Calculated properties

* Cu4PtAl5 (P4/mmm, tetragonal): DFT (PBEsol) formation energy -0.34 eV/atom
* TlAgSe (P4/nmm, tetragonal): DFT-LDA formation energy -0.17 eV/atom [measured: TlAgSe (phase not stated): formation enthalpy -74.3 kJ/mol (298 K, EMF)]
* strontium orthostannate (P21/m, monoclinic): r²SCAN+rVV10 formation energy -2.48 eV/atom
* RbSnP (R3m, rhombohedral): PET-MAD-S 1.6 (machine-learned potential) formation energy -0.44 eV/atom